First-principles data

- Sn5ZnO6 in Pmm2: PBE+D3(BJ) (remark: doubtful: the gap is so narrow that the bands may be inverted) mean electron effective mass 0.44 electron masses
- ordered W0.25Mo0.75S2 in Cm: DFT-PBE (remark: doubtful) mean electron effective mass 0.60 electron masses